Simulation summary

crystal & symmetry & case & experimental value & method & remark & work function φ [eV] \\
\hline
PtNi2Si6 & P-3m1 & (11-20) surface, 7.9 Å film & - & DFT (PBE) & - & 4.7 \\
Nb$_{2}$Ta$_{3}$ & C2/m, no. 12 & (001) face, 10.3 Å slab & - & r²SCAN+rVV10 & - & 3.8 \\
Fe3NiB2 & Fmm2 & (110) surface, 3.6 Å film & - & DFT (PBEsol) & - & 4.5 \\
yttrium monobromide & P$\bar{3}$m1, no. 164 & two-dimensional (2D) nanosheet, 3L & - & r²SCAN+SOC & - & 4.5 \\
SnSi2 & I41/amd & (110) surface, 3.5 Å film & - & DFT (r2SCAN) & - & 4.5 \\
V$_{2}$F$_{3}$Br$_{3}$ & - & two-dimensional (2D) nanosheet & - & r²SCAN+rVV10 & doubtful & 6.1 \\
CrB-type niobium monoboride & Cmcm, no. 63 & (001) face, 6.3 Å slab & NbB (Cmcm): work function = 3.58 eV (extrapolated to 0 K from linear high-temperature dependence) & DFT (PBE) & - & 3.6 \\
TiNbSi4 & F222 & (110) surface, 8.3 Å film & - & revPBE & - & 4.0 \\